Computed values

Ag(HF)(NO3) (P212121) was studied in r²SCAN, where its shear modulus equals 9 GPa and its Young's modulus equals 24 GPa.

Within r²SCAN, CoLaSi$_{2}$ (Cmcm, #63) is found to have a shear modulus of 62 GPa and a Young's modulus of 155 GPa.

Within r²SCAN, the (10-1) surface of BiVTcO6 (P1) is found to have a surface energy of 0.64 J/m².

Within r2SCAN+rVV10, Ru$_{2}$P$_{2}$Se (Pnma, #62) is found to have a magnetic moment of 0.00 μB per atom.